r²SCAN predicts that a (011̄2)-oriented surface of Os₄WHfSc₂ [R3̄m, no. 166] has a surface energy of 2.92 J/m2.

r²SCAN gives the (10-1) surface of RuSi2 [C2/m] a surface energy of 1.74 J/m2.